Task: estimate the r2SCAN result for a Si vacancy with added 3 H near the interface of pseudomorphic Si0.75Ge0.25 on Si(001) (3.4 Å into the Si0.75Ge0.25 from interface 1) (remark: one site in one model; not checked against measurements).
Answer: binding energy (positive if bound) relative to 3 separate atoms of interstitial H 8.3 Å into the Si0.75Ge0.25 (Fermi level at mid-gap of Si0.75Ge0.25) 6.15 eV and binding energy (positive if bound) relative to 3 separate atoms of interstitial H 8.3 Å into the Si0.75Ge0.25 (Fermi level at the CBM of Si0.75Ge0.25) 4.83 eV